Simulation summary

compound & symmetry & method & remark & ΔH$_f$ [eV atom⁻¹] \\
\hline
PtF5 & P21/c & optB88-vdW//rev-vdW-DF2 & not checked against measurements; open d shells are described poorly without a U & -1.29 \\